Calculated properties

We ran HSE12s on PdCo$_{2}$La$_{6}$(11$\bar{2}$0) surface (P$\bar{3}$1m) (10.4-Å-thick slab) and found that its density of states within about 0.2 eV of the Fermi level is 0.820 states/eV per atom.

When In$_{3}$Se(11$\bar{2}$0) surface (R$\bar{3}$m) (9.8-Å-thick slab) is calculated with rev-vdW-DF2, the work function is 4.1 eV.

When the (110) surface of ZnTiO3 (Cmc21) (11.8 Å film) is calculated with OFR2, the computed band gap is 2.9 eV. In experiments on bulk ZnTiO3 (R-3), the band gap is 3.06 eV.

We ran OFR2 on NiK$_{2}$O$_{2}$ (I4/mmm) and found that its computed band gap is 1.2 eV.

When a silver dopant on a magnesium site in alpha-dimagnesium tricarbide (1 out of 16) is calculated with r2SCAN+D3(BJ), the net spin moment of the cell is 0.997 μB and the largest spin moment on one atom is 0.074 μB.

When neutral antisite titanium on the palladium sublattice in Pd$_{3}$Pt$_{3}$Ti$_{2}$ (P6$_{3}$/mmc) (calculated in a cell of 48 atoms) is calculated with DFT (r2SCAN), the mean outward shift of the defect site's first shell of neighbours is 0.002 Å and the largest shift of a host atom is 0.100 Å.

We ran TM on neutral antisite indium on the scandium sublattice (site 2 of 2) in InSc$_{2}$N$_{3}$ (C2/c) (vs. pure elements, 36 atoms/cell) (remark: doubtful: it includes the strain energy of another functional's geometry) and found that its formation energy is 4.3 eV.

When HgMgSe$_{2}$(010) surface (Cm) (10.7-Å-thick slab) is calculated with DFT (r2SCAN), the ionization potential is 6.0 eV.

We ran TM on MoRbTeO$_{6}$(11$\bar{2}$0) surface (P312) (10.7-Å-thick slab) and found that its electron affinity is 4.5 eV.

When Zn$_{2}$Sr(10$\bar{1}$0) surface (P6$_{3}$/mmc) (15.0-Å-thick slab) is calculated with hybrid DFT (HSE06), the density of states within about 0.2 eV of the Fermi level is 0.442 states/eV per atom.

We ran PET-OMat-S (machine-learned potential) on a neutral Ti-on-Hf antisite (4-fold site) in Hf2Ti6C5 (Cm) (26-atom cell, from the pure elements) and found that its formation energy is 0.0 eV.

When a germanium dopant on an antimony site in Al$_{2}$AsSb (C2/m) (1 out of 18) is calculated with optPBE-vdW (remark: doubtful: it includes the strain energy of another functional's geometry), the substitution energy is 0.3 eV.

We ran HSE12 on HgCd$_{3}$S$_{4}$ (Amm2) and found that its mean electron effective mass is 0.15 electron masses.

When Bi$_{8}$Ag$_{3}$CuPt$_{4}$ (P$\bar{3}$m1) is calculated with PET-MAD-S 1.6 (machine-learned potential), the shear modulus (Hill average) is 22.20 GPa, the Young's modulus (Hill average) is 60.37 GPa, the elastic constant C11 is 101.6 GPa, the elastic constant C12 is 58.91 GPa, the elastic constant C13 is 48.67 GPa and the elastic constant C33 is 129.5 GPa.

When Cu10Sn3 (P63/m) is calculated with r2SCAN+SOC, the density of states within about 0.4 eV of the Fermi level is 0.215 states/eV per atom.

We ran r2SCAN+rVV10 on Sc5Zn4Al (P4/mmm) and found that its volume is 18 Å³ per atom.

We ran MACE-MPA-0 (machine-learned potential) on Pb substituting for In (next to 9 In) in CoIn8 (P31m) (1 in 24) and found that its substitution energy is 0.1 eV.

We ran vdW-DF2 on Na2Li2HfO4 (C2/m) (remark: doubtful: it includes the strain energy of another functional's geometry) and found that its formation energy is -2.7 eV per atom.

We ran DFT (PBEsol) on Ba$_{2}$As(100) surface (I4/mmm) (9.8-Å-thick slab) and found that its density of states within about 0.2 eV of the Fermi level is 0.680 states/eV per atom.

We ran DFT (r2SCAN) on SnSO (Imma) and found that its mean distance from O to its 3 nearest neighbours is 2.138 Å.

When a neutral antimony-site vacancy in MnAg$_{2}$SbSe$_{4}$ (Pmn2$_{1}$) (vs. pure elements, 32 atoms/cell) is calculated with DFT (PBEsol), the formation energy is 1.2 eV.

When a neutral copper-site vacancy (next to 5 Cu, 4 Ga and 2 Sc) in Ga$_{5}$Cu$_{6}$Sc$_{3}$ (C2/m) (calculated in a cell of 28 atoms) is calculated with DFT (r2SCAN), the density of states within about 0.4 eV of the Fermi level is 0.480 states/eV per atom.

We ran HISS on RuLaGe(100) surface (P4/nmm) (12.9-Å-thick slab) and found that its computed band gap is 0.0 eV.

We ran PET-OMat-S (machine-learned potential) on Ni$_{2}$Sc$_{3}$Mg(110) surface (P4/mmm) (8.9-Å-thick slab) and found that its surface energy is 1.1 J/m².

When Au substituting for Cu in Co2AgCu (I4/mmm) (1 in 9) is calculated with SevenNet-l3i5 (machine-learned potential), the substitution energy is -0.1 eV.

We ran hybrid DFT (HSE06) on Rh$_{3}$NbTi$_{2}$(110) surface (P4/mmm) (8.2-Å-thick slab) (remark: doubtful: it includes the strain energy of another functional's geometry) and found that its surface energy is 2.1 J/m².

We ran hybrid DFT (HSE06) on Ti6V6Mn2Cu (Fmmm) (remark: doubtful: it includes the strain energy of another functional's geometry) and found that its formation energy is 0.1 eV per atom.

We ran DFT (PBEsol) on a gold dopant on a ruthenium site in CoIrRu (I4mm) (1 out of 9) and found that its density of states within about 0.4 eV of the Fermi level is 1.237 states/eV per atom, its spin polarisation near the Fermi level is -2.86 %, its net spin moment of the cell is 9.706 μB and its largest spin moment on one atom is 1.104 μB.

We ran DFT (r2SCAN) on a tungsten dopant on a tantalum site (site 1 of 3) in VTa$_{6}$C$_{7}$ (R$\bar{3}$m) (W doping level: 16.7%) and found that its density of states within about 0.4 eV of the Fermi level is 0.363 states/eV per atom.

When the (10-10) surface of HfAu2Al (P63/mmc) (11.4 Å film) is calculated with WC, the work function is 4.2 eV.

We ran SOGGA11 on Mn$_{3}$RhSe$_{8}$ (P$\bar{3}$m1) and found that its net magnetic moment is 0.7 μB per atom.

We ran DFT (PBEsol) on CsHS$_{2}$O$_{7}$(001) surface (P$\bar{1}$) (8.6-Å-thick slab) and found that its surface energy is 0.1 J/m².